- WC electrode on the HfO₂/SiO₂ bilayer (2.4 nm/0.4 nm) with 3 N at the O plane and 1 Sc at the cap plane: VASP (PBE) threshold voltage 0.333 V, log10 of the gate leakage -5.02 A/cm², channel charge 6.49 10¹²/cm², effective work function 4.53 eV
- NbN/HfO₂ (1.4 nm)/SiO₂ (0.8 nm) with 1 C and 2 N in the oxygen plane, 2 Hf and 2 Y in the contact plane and 4 C in the second plane: our DFT code (r²SCAN) threshold voltage -0.283 V, effective work function 3.92 eV
- TiC/2.5 nm HfO₂/0.7 nm SiO₂ gate stack with 2 N in the O layer and 4 Al in the contact atomic layer: VASP (PBE) threshold voltage -0.0605 V, log10 of the gate leakage -5.26 A/cm², effective work function 4.15 eV
- TiN/HfO₂/SiO₂ MOS structure (t_HfO₂ = 2.8 nm, t_SiO₂ = 0.7 nm) containing 3 oxygen-plane and 4 contact-plane vacancies plus 4 second-plane C: VASP (PBE) threshold voltage 0.589 V, log10 of the gate leakage -10.4 A/cm², channel charge 1.23 10¹²/cm², effective work function 4.81 eV
- TaC on 1.8 nm HfO2 and 0.5 nm SiO2, cap plane with 1 Sr, oxygen plane with 1 N: our DFT code (LDA) threshold voltage 0.399 V, log10 of the gate leakage -3.15 A/cm², effective work function 4.59 eV, work of separation 6.83 J/m²
- NbC on 1.9 nm HfO2 and 0.7 nm SiO2, oxygen plane with 3 N, contact plane with 4 Ga: our DFT code (LDA) threshold voltage 0.626 V, log10 of the gate leakage -6.29 A/cm², effective work function 4.83 eV, work of separation 5.06 J/m²
- 2.2 nm HfO₂ film on 0.7 nm SiO₂ with a top electrode of HfN and 3 C in the oxygen atomic layer: drift-diffusion with the PBEsol/HSE06 barrier threshold voltage 0.233 V
- ZrN/HfO₂ (1.8 nm)/SiO₂ (0.7 nm) gate stack with 1 Al and 1 Y in the cap plane, 3 vacancies in the oxygen plane and 4 vacancies in the contact plane: our DFT code (LDA) threshold voltage 0.396 V, log10 of the gate leakage -4.36 A/cm², effective work function 4.60 eV, work of separation 8.19 J/m²